DFT results

* YTaAl(100) surface [P4/nmm], slab thickness = 4.1 Å: r2SCAN E_vac − EF 3.41 eV
* AgInSn3(001) surface [C2/m], slab thickness = 11.6 Å: LDA E_vac − EF 4.32 eV
* Zr2TiCu, (110) film, thickness ≈ 11 Å: PBEsol E_vac − EF 3.90 eV
* Zr4CoPt(100) surface [I422], slab thickness = 13.0 Å: r²SCAN+rVV10 E_vac − EF 3.01 eV
* Sc2In3(100) surface [P4/m], slab thickness = 10.6 Å: PBEsol E_vac − EF 3.85 eV
* Sc5RhAu4 [P4/mmm], (110) surface, 4.7 Å film: r2SCAN E_vac − EF 3.65 eV
* VRuCoGa(110) surface [F-43m], slab thickness = 4.1 Å: LDA E_vac − EF 4.90 eV
* Ge3Se4 [C2/m], (010) surface, 3.7 Å film: HSE06 (remark: doubtful: this k-mesh is coarse for a metal) E_vac − EF 4.96 eV
* CoB(110) surface [I41/amd], slab thickness = 5.2 Å: r²SCAN+rVV10 E_vac − EF 5.37 eV
* Ti2NbC, (100) film, thickness: approx. 10 Å, indexing: ordered cell, substitution: Hf for outermost Ti: HSE06 E_vac − EF 3.85 eV
* ordered Ta0.5Nb0.5Se4(100) surface [P422], slab thickness = 11.8 Å: PBEsol E_vac − EF 5.28 eV
* V4W5(001) surface [C2/m], slab thickness = 19.5 Å: HSE12s E_vac − EF 3.48 eV
* Ta4WC5(001) surface [I4/mmm], slab thickness = 11.0 Å: r2SCAN (remark: doubtful) E_vac − EF 3.43 eV
* ZnAl [P4/mmm], (110) surface, 6.0 Å film: r2SCAN E_vac − EF 4.52 eV
* Pt5NiGeSi2(010) surface [Amm2], slab thickness = 5.8 Å: r2SCAN E_vac − EF 5.21 eV
* CoPt3, (111) film, t ≈ 11 Å, outermost Co atoms replaced with Zn: HSE06 (remark: doubtful) E_vac − EF 5.13 eV
* Ta2V2CN3(11-20) surface [P3m1], slab thickness = 7.8 Å: HSE12 E_vac − EF 3.79 eV
* C40 TaSi2(11-20) surface, slab thickness = 10.3 Å: r²SCAN+SOC E_vac − EF 4.24 eV; vs expt.: TaSi2 (P6222): work function = 4.71 eV (298 K)
* SrLa2(10-10) surface [P-3m1], slab thickness = 6.6 Å: PBEsol E_vac − EF 2.83 eV
* PdAg2(001) surface [I4/mmm], slab thickness = 5.9 Å: LDA E_vac − EF 4.79 eV
* SnPt2Se6, In_Sn center in a sheet, 1/4 substitution: r2SCAN E_vac − EF 6.05 eV
* Rh4NiIn5 [P4/mmm], (110) surface, 4.4 Å film: HSE06 E_vac − EF 4.43 eV
* PtPdTe3Se [P3m1], sheet, 1 ML: MS-B86bl (remark: doubtful) E_vac − EF 5.00 eV
* Y3Te2S2(001) surface [C2/m], slab thickness = 21.5 Å: HSE06 E_vac − EF 4.04 eV